{"formula": "IrNiSr6", "sg": "C2/m", "xc": "r²SCAN+rVV10", "resistivity times mean free path along worst axis [×10⁻¹⁶ Ω m²]": 58.5, "spin polarisation of current [%]": 1}
{"formula": "KBa4Np3O12", "sg": "R-3", "xc": "r²SCAN+U", "mean Bader basin volume (K) [Å³]": 16.1, "mean Bader basin volume (Ba) [Å³]": 25.1, "mean Bader basin volume (Np) [Å³]": 15.0, "mean Bader basin volume (O) [Å³]": 15.4}
{"formula": "Cu2Pt8Hf", "sg": "C2/m", "xc": "r2SCAN", "mean Bader charge (Hf) [e]": 2.01, "mean Bader charge (Pt) [e]": -0.36, "mean Bader charge (Cu) [e]": 0.42}
{"formula": "TaSrO3", "sg": "Imma", "xc": "r2SCAN", "permittivity at 633 nm (ε1)": -1.6, "permittivity at 633 nm (ε2)": 0.46}
{"formula": "Ag3RhCa2", "sg": "R-3m", "xc": "r2SCAN", "mean Bader charge (Ca) [e]": 1.33, "mean Bader charge (Rh) [e]": -1.05, "mean Bader charge (Ag) [e]": -0.54}
{"formula": "Ag3TlNa2Br6", "sg": "C2/m", "xc": "r²SCAN+rVV10", "theoretical least direct gap with spin-orbit coupling [eV]": 2.96}
{"formula": "AlTa4C2S", "sg": "P-6m2", "xc": "r2SCAN", "electrons per atom (filled shells, S 3p)": 4.5, "band centre from the Fermi level (filled shells, S 3p) [eV]": -6.42}
{"formula": "BaAg2C2O6", "sg": "P-3", "xc": "HSE06", "theoretical least direct gap [eV]": 4.78, "theoretical band gap with spin-orbit coupling [eV]": 4.06}